Simulation summary

We ran r2SCAN on trigonal Eu6N3Br2F in P-3m1, No. 164 and found that its ρ_calc is 7.58 g/cm³, its energy above the lowest-energy combination of other phases is 9 meV per atom, its energy of cohesion is 4.38 eV atom⁻¹ and its density of states at the Fermi energy is 0.54 per eV per atom.
We ran r2SCAN on Cs3NaPb4 in Cmcm and found that its ρ_calc is 5.72 g/cm³, its energy above the lowest-energy combination of other phases is -17 meV per atom and its energy of cohesion is 2.20 eV atom⁻¹.